Calculations on the reaction CCHCHCHCHC* → CHCHCHC* + CHC* on Ru/Si-terminated CsCl-type RuSi(110) with RPBE//rev-vdW-DF2 yield an energy barrier for the surface reaction from the adsorbed initial state of 1.40 eV. With ωB97X-D3(BJ), we obtain for gaseous Zr(vinyl)Cl3⁺ (doublet, cation of: trichloro(vinyl)zirconium) a Hirshfeld charge of the zirconium atom of 0.76 e, a Hirshfeld charge of the vinyl ligand of 0.46 e, a Hirshfeld partial charge on each chlorine atom of -0.07 e, an integrated spin density on the Zr atom (Hirshfeld partitioning) of 0.09, a spin population on the CH=CH2 group (Hirshfeld) of 0.88 and a Hirshfeld spin population on each Cl atom of 0.01. Calculations on an In atom (bonded to 6 O; 2.68 Å from the defect) at interstitial H (charge -1; as a hydroxyl; nearest metals Zn at 2.6 Å, In at 2.6 Å, In at 2.7 Å, Ga at 2.8 Å and Ga at 3.1 Å) in amorphous In-Ga-Zn oxide (In:Ga:Zn = 4:2:3) with r2SCAN meta-GGA (remark: not checked against measurements; a learned potential made the glass; it may ionize in a larger cell; metals trap two of the electrons, and in HSE06 such forms are almost never as stable as charge +1; without the cell's charged background, about 0.2 eV higher per unit of positive charge; with the core hole its sign may differ) yield an initial-state ΔBE(In 1s) vs. the In mean in the defect-free film of -0.18 eV and an initial-state contribution to the In 1s binding energy shift, referenced to the same atom with no defect present of 0.22 eV. Calculations on wurtzite GaN with 33.3% Sc on the cation sublattice (0 GPa, one Ga32Sc16N48 quasirandom supercell, lowest of the unconstrained ferroelectric switching paths found, 48 formula units) with r2SCAN meta-GGA (remark: not checked against measurements) yield a polarisation switching barrier of 83.5 meV per formula unit. Calculations on the (10-12) twin boundary in WC-type WC with PBEsol with spin–orbit coupling + Landauer transport (remark: the same calculation in r2SCAN missed its lab check on pure metals' clean boundaries) yield a resistance–area product (RA) of 4.78 fΩ m², a mean electron reflection probability of 55.5 % and a Landauer–Büttiker conductance per unit area of 0.1162 ×10¹⁵ S/m². With RPBE//rev-vdW-DF2, we obtain for CF3C(O)CHC(CF)O_ads on ruthenium (0001) (remark: the same calculation in rev-vdW-DF2 missed its lab check) an E_form using H2O, CH4, HF and H2 gases as references of 10.70 eV. With HSE06-D3//r²SCAN+rVV10, we obtain for imidazole adsorbed on amorphous Si2N2O with 1.7 NH2, 3.4 OH and 3.4 NH per nm² (molecular adsorption, coverage 0.85 nm⁻²) (remark: not checked against measurements; one small patch, and a learned potential made the glass; the surface is metastable, as it has a lower form) an adsorbate binding energy Eb (more negative = stronger binding) of -0.87 eV. With transition-state theory on rev-vdW-DF2//r²SCAN+rVV10 (no better than guessing on published processes), we obtain for the initial uptake of bis(tert-butylimido)bis(dimethylamido)molybdenum after the inhibitor aniline (100 Pa; a layer with a one-molecule gap in each cell wherever it stays) on adsorbate-free TiN(100) paired with non-crystalline Al2O3 bearing 7.2 OH per square nanometre (precursor gas at 10 Pa) (remark: this method missed its lab check on sticking probabilities; first steps on ideal surfaces, not a film's selectivity; one patch of a glass that a learned potential made; the slab has a lower form; this approach missed its lab check on selectivity; uptake on TiN(100) is rough) a lg of the uptake rate on TiN(100) relative to that on Al2O3, at 150 °C of -27.8. With HSE06-D3(BJ)//r²SCAN+rVV10, we obtain for the reaction O-H* + MoF6 → O-MoF5* + HF (first ligand exchange) on hydroxylated alpha-Al2O3 (0001) surface with 15.3 bridging OH groups per square nanometre (1.37 nm² supercell) (remark: not checked against measurements) a reactant adsorption energy (negative if bound) of -0.72 eV, a reaction energy after desorption of the gaseous product, relative to the separated reactants of -0.99 eV, a reaction energy excluding product desorption (separated reactants to adsorbed products) of -1.63 eV and a product desorption energy of 0.64 eV. Calculations on CHNH2* decomposition to NH2* and CH* over the N-terminated (10-11) facet of epsilon-TaN with r²SCAN+rVV10//rev-vdW-DF2 (remark: not checked against measurements) yield an energy of reaction with all species adsorbed separately of -1.72 eV. Calculations on the C–Al complex (C_O–Al_In) in bixbyite In2O3 (charge-state-specific ground-state geometry) with HSE06 hybrid DFT (remark: not checked against measurements) yield a lowest diagonal component of the elastic dipole tensor in its principal axes, for charge state +4 and a Fermi level at the valence band edge (positive if it swells the crystal) of 9.9 eV, a P2 (principal elastic dipole components ordered P1 ≤ P2 ≤ P3, positive = expansive), q = +4, EF = E_VBM of 15.0 eV and a maximum eigenvalue of the elastic dipole tensor Pij for q = +4 and EF = E_VBM (positive = expansive) of 24.2 eV. Calculations on a fully strained (unrelaxed in-plane) epitaxial Al layer on Nb(110) with rev-vdW-DF2 (remark: the same calculation in r2SCAN+rVV10 missed its lab check on wetting) yield a differential formation energy per atom of monolayer 1, unstrained bulk metal reference (wetting if negative) of -0.72 eV, a ΔE per atom for adding monolayer 2 from unstrained bulk metal of -0.08 eV, a ΔE per atom for adding monolayer 3 from unstrained bulk metal of 0.03 eV, a γ(1 ML/substrate) − γ(bare substrate), with μ_metal = E_bulk of -1.50 J m-2, a monolayer binding energy per adatom, relative to atoms in vacuum, for the first ML (> 0 if bound) of 4.07 eV and an energy per atom to bury the first monolayer beneath the top substrate layer of 0.56 eV. With ωB97M-V//ωB97X-D3(BJ), we obtain for the gas-phase dissociative ionization e⁻ + RuMeCl → RuCl⁺ + CH3 + 2 e⁻ (remark: not checked against measurements; a ground state's spin is unsure) a minimum energy thermochemically required for the reaction at 0 K of 10.36 eV. With B2GP-PLYP-D3(BJ)//ωB97X-D3(BJ), we obtain for the gas-phase reaction e + SiH3(NiPr2) → NiPr2⁺ + SiH3⁻ + e (ion-pair formation, rearranged cation) (remark: not checked against measurements) a minimum energy thermochemically required for the reaction at 0 K of 7.54 eV. Calculations on an unsupported (111) nanosheet comprising 4 cationic layers of orthorhombic Pca21-HfO2 (polar along c, F⁻ addition (positive face) paired with O-to-F exchange (negative face), 1 of each per cell, in-plane area 45 Å²) with HSE06 on r²SCAN+rVV10 geometries (remark: this method missed its lab check; the k-mesh can miss a band edge) yield an ionisation energy from the bulk band edge (polarisation's positive face) of 8.70 eV and an IP (bulk VBM, P⁻ surface) of 8.04 eV. With r²SCAN+rVV10, we obtain for the etch step HCl(g) → Cl (on 1 Al and 2 Ni) + H (on 1 Al and 1 Ni) (HCl breaking its H-Cl bond) on bare NiAl(110) (0.92 nm² cell) a zero-point correction to the activation barrier from the adsorbed state of -0.08 eV, a zero-point contribution to the energy of the transition state above the separated reactants of -0.07 eV, a zero-point vibrational energy correction to the adsorption energy before reaction of 0.01 eV and a zero-point contribution to the reaction energy, referenced to the separated reactants and taken to the product of 0.01 eV. With ωB97M-V//ωB97X-D3(BJ), we obtain for the gas-phase dissociation SeEtF⁻ → SeF + C2H5⁻ (remark: not checked against measurements) a fragmentation energy at 0 K of 3.76 eV. Calculations on an ordered monolayer of the alcohol C10H5F17O (R-OH → RO* + H*, R = 1H,1H,2H,2H-perfluorodecyl, H* on a surface anion) on bare Cu2O(111) with optB88-vdW on rev-vdW-DF2 geometries (remark: not checked against measurements; a non-stoichiometric surface may be more stable; a small difference, which magnifies errors; at one density or more, protons moved, so the layer isn't quite the equation's product; at one density or more, includes a rearrangement of the surface) yield a reaction energy ΔEr per molecule inserted into the monolayer (from 2.15 to 3.23 molecules/nm², negative if downhill) of -3.0 eV. With LAK on r²SCAN geometries, we obtain for an O atom (bonded to 3 In at 2.01 to 2.09 Å) in amorphous In-Ga-Zn oxide (In:Ga:Zn = 3:1:2) (defect-free, quenched sample 4) (remark: such values missed their lab check; a learned potential made the glass) a nuclear quadrupole coupling constant C_Q of ¹⁷O of 5.04 MHz. Calculations on Y on Si's site in diamond cubic Si (space group Fd-3m) (net spin 0 μB at charge +1 and 1 μB at charge 0) with HISS (remark: such values missed their lab check) yield a vertical optical emission energy, conduction band to defect, charge +1 before capture of 0.91 eV and an optical ionization energy (vertical) for hole detrapping from charge +1 of 0.51 eV. Calculations on CHCCHCO adsorbed on Co(0001) with r²SCAN+rVV10//rev-vdW-DF2 (remark: the same calculation in rev-vdW-DF2 missed its lab check on binding energies) yield a harmonic ΔG_ads at 200 °C, 10 Pa of -2.52 eV, a harmonic ΔG_ads at 300 °C, 10 Pa of -2.21 eV and a harmonic ΔG_ads at 400 °C, 10 Pa of -1.89 eV. With RPBE, we obtain for SiH3Cl adsorbed on bare Cu(111) (coverage 1.14 per nm², intact) (remark: the same calculation in r2SCAN+rVV10 missed its lab check; at best metastable, as a reacted form is lower in r2SCAN+rVV10) an adsorbate binding energy Eb (more negative = stronger binding) of 0.28 eV. Calculations on strontium-doped HfO2 in the polar Pca2_1 phase, Sr on 3.12% of cation sites with compensating V_O on 1.56% of O sites ((111) film, +3% biaxial strain, Hf31SrO63 SQS cell, single domain, axis 1 = long axis, axis 3 ∥ P (fluorite reference)) with r²SCAN+rVV10 (remark: not checked against measurements; functionals disagree widely) yield a d33,f along the film normal of 0.36 pm/V. With PBE0-D3(BJ)//ωB97X-D3(BJ), we obtain for the gas-phase reaction Al(CH3CH(CH3)O)(CH3)2 + Si(O)(OSiH3)3 → Al(CH3CH(CH3)O)(CH2)(CH3) + Si(OH)(OSiH3)3 (second reactant: a molecular model of a non-bridging oxygen, which is an Si-O radical; surface modeled: silica) (remark: not checked against measurements; the pair has a much lower bound form, so the molecule may stay on the site instead) a molar reaction enthalpy ΔrH at T = 298 K of -91.3 kJ/mol. With r²SCAN + Landauer transport, we obtain for Mn substituting for Al at the (101)[010] symmetric tilt grain boundary in θ-CuAl2 (1.08 solute atoms per nm²) (remark: this method missed its lab check on pure metals' clean boundaries; a lower structure of the clean boundary exists; what a magnetic solute adds depends strongly on the functional; may not be converged) a spin-up specific resistance of 1.38 fΩ m² and a specific resistance for spin-down electrons of 1.51 fΩ m². Calculations on a Ga atom (with a share of the trapped electrons; neighbours O at 1.82, 1.94 and 2.02 Å; nearest metal Zn at 2.34 Å; 2.41 Å from the defect) at interstitial H (charge -1; as a hydroxyl; nearest metals Ga at 2.4 Å, In at 2.7 Å, In at 2.7 Å, In at 2.8 Å and In at 2.8 Å) in amorphous In-Ga-Zn-O (In:Ga:Zn = 2:1:1) with LAK on r²SCAN geometries (remark: such values missed their lab check; a learned potential made the glass; metals trap two of the electrons, and in HSE06 such forms are almost never as stable as charge +1) yield a ⁷¹Ga NMR quadrupolar coupling parameter C_Q of -35.8 MHz and an electric-field-gradient (EFG) asymmetry η of 0.45. Calculations on MoO2Cl2 adsorbed on a full inhibitor layer of hexamethyldisilazane (bound by SiMe3(NHSiMe3) + H* → SiC3H9* + SiC3H11N; 2.8 per nm²) on amorphous SiO2 with 4.1 OH per nm² (1.45 nm² cell, gas at 10 Pa) with transition-state theory on ωB97M-V//r²SCAN+rVV10 (remark: not checked against measurements; one patch of a glass that a learned potential made; the slab has a lower form; with estimated vibrations) yield a lg θeq for molecular adsorption at 400 °C, with no reactions considered of -9.9. With r2SCAN meta-GGA, we obtain for a Ga atom (bonded to 6 O; 3.83 Å from the defect) at an O vacancy (charge +2; the missing O was bonded to 4 Ga; nearest metals Ga at 2.1 Å, Ga at 2.2 Å, Ga at 2.3 Å, Ga at 2.4 Å and Ga at 3.3 Å) in Ga2O3 with an amorphous structure (remark: not checked against measurements; a learned potential made the glass; without the cell's charged background, about 0.2 eV higher per unit of positive charge; with the core hole its sign may differ) an initial-state ΔBE(Ga 1s) vs. the Ga mean in the defect-free film of 0.57 eV and an initial-state contribution to the Ga 1s binding energy shift, referenced to the same atom with no defect present of 0.26 eV. With r2SCAN meta-GGA, we obtain for V_O near the Si4O5N2/Si(001) interface (z = 1.3 Å into a-Si4O5N2 (z = 0 at interface 2), bonding neighbors: 2 Si) (remark: one site in one model; one charge is only metastable; the same calculation in HSE06 missed its lab check) a +2/+1 trap level above the silicon valence band edge of -0.37 eV, a +2/0 trap level above the silicon valence band edge of -1.08 eV and a +1/0 trap level above the silicon valence band edge of -1.79 eV. With r²SCAN-D4/SMD//B3LYP-D4, we obtain for the aqueous cleavage of the Sn-O bond of Sn(OH)3-OZn(OH)(H2O)2 (a cluster model of an oxide of In, Ga, Zn or Sn, such as IGZO or ITO) by F⁻ (3 further explicit waters, etchant at 1 mol/L, a path on which the metal first binds the new group) (remark: this method missed its lab check; includes the metal's uptake of water; the metal may hold too few waters; forms with a further bridge, which can be much lower, were left out) a Gibbs energy change ΔG for forming the prereaction complex from the separated reactants at 25 °C of -94.1 kJ/mol, a Gibbs free energy of the first transition state (Sn-F bond formation) relative to the separated reactants at 25 °C of -55.0 kJ/mol, a relative Gibbs energy ΔG of the intermediate (bond uncleaved, incoming non-water group bound to the metal, 25 °C, separated reactants as zero) of -109.7 kJ/mol, a Gibbs free energy of TS2 (Sn–O bond cleavage) relative to the separated reactants at 25 °C of -53.8 kJ/mol and a Gibbs free energy of the product complex relative to the separated reactants at 25 °C of -96.2 kJ/mol. With a mean-field microkinetic model on optB88-vdW//rev-vdW-DF2 (worse than guessing on published processes), we obtain for IrSi deposition on the Si-terminated (011) face of IrSi (indexed with b < a < c) by thermal ALD with successive exposures to dicarbonyl(η5-cyclopentadienyl)iridium(I) and SiH4 (doses: 10 Pa for 2 s then 100 Pa for 10 s, with 5 s purges) (remark: this model missed its lab check; growth from the precursor alone may be false; the precursor already loosens a ligand as it lands; the model has no sink for the precursor's carbon, so any that stays limits growth; self-limited growth, off the film's composition) a net growth per cycle of iridium at a deposition temperature of 400 °C of 12 atoms/nm² and a net growth per cycle of silicon at a deposition temperature of 400 °C of 20 atoms/nm². Calculations on an O atom (bonded to 3 In; 3.66 Å from the defect) at interstitial H (charge -1; as a hydroxyl; nearest metals In at 2.5 Å, In at 2.6 Å, In at 2.8 Å, In at 2.8 Å and Zn at 3.4 Å) in amorphous In-Ga-Zn-O (In:Ga:Zn = 10:1:1) with r2SCAN meta-GGA (remark: not checked against measurements; a learned potential made the glass; it may ionize in a larger cell; metals trap two of the electrons, and in HSE06 such forms are almost never as stable as charge +1; without the cell's charged background, about 0.2 eV higher per unit of positive charge; with the core hole its sign may differ) yield an initial-state ΔBE(O 1s) vs. the O mean in the defect-free film of -0.68 eV and an initial-state contribution to the O 1s binding energy shift, referenced to the same atom with no defect present of -0.06 eV.